Computed values

Compound; Case; Method; Remark; Result
Σ65 (810)[001] symmetric tilt grain boundary in fcc Rh; -; r²SCAN; this method missed its lab check; "γ_GB 1.513 J m-2; interface excess volume per area 0.27 Å"
twin boundary on the (21-32) plane of hcp Zr; -; r²SCAN; this method missed its lab check; "γ_GB 0.666 J m-2; interface excess volume per area 0.03 Å"
Σ25 (710)[001] symmetric tilt grain boundary in diamond-cubic Si; -; PBEsol; not checked against measurements; γ_GB 0.632 J m-2
the Σ97 (978)[11-2] symmetric tilt grain boundary in bcc Ta; -; r²SCAN; "this method missed its lab check; may depend on the cell's size"; "γ_GB 1.449 J m-2; grain-boundary free volume per unit area 0.16 Å"
symmetric [1-210] tilt GB on the (10-15) plane in hcp Ru; -; PBEsol; the same calculation in r2SCAN missed its lab check; γ_GB 1.950 J m-2
Σ17 (410)[001] symmetric tilt grain boundary in rock-salt TaC; -; r²SCAN; not checked against measurements; "γ_GB 2.269 J m-2; interface excess volume per area 1.38 Å"
Σ11 (332) symmetrical tilt grain boundary with a [1-10] tilt axis in body-centered cubic molybdenum; -; RPBE; the same calculation in r2SCAN missed its lab check; γ_GB 1.713 J m-2
the Σ43 (335)[1-10] symmetric tilt grain boundary in rock-salt MgO; -; PBEsol; not checked against measurements; γ_GB 2.348 J m-2
Σ11 (77-1)/(-5-57)[1-10] asymmetric tilt grain boundary in diamond-cubic Ge; -; HSE06; "not checked against measurements; a lower structure may exist; may depend on the cell's size"; γ_GB 0.523 J m-2
(20-21) twin plane in WC-type WC; -; PBEsol; not checked against measurements; γ_GB 2.622 J m-2
the Σ97 (940)[001] symmetric tilt grain boundary in fcc Cu; -; RPBE; the same calculation in r2SCAN missed its lab check; γ_GB 0.866 J m-2
bcc W Σ57 (445)[1-10] symmetric tilt grain boundary; -; PBEsol; the same calculation in r2SCAN missed its lab check; γ_GB 2.578 J m-2
Σ5 (001) twist grain boundary in rock-salt HfN; -; PBEsol; not checked against measurements; γ_GB 2.248 J m-2
the (133) twin boundary in C54 TiSi2; with a the shortest axis and c the longest; RPBE; not checked against measurements; γ_GB 0.552 J m-2
Σ11 (332)[1-10] symmetric tilt grain boundary in CsCl-type RhAl; -; RPBE; not checked against measurements; γ_GB 1.316 J m-2
asymmetric 75° grain boundary (1 -4 2)/(-1 0 6) in L10 TiAl; -; r²SCAN; "not checked against measurements; sensitive to the k-points"; γ_GB 1.33 J m-2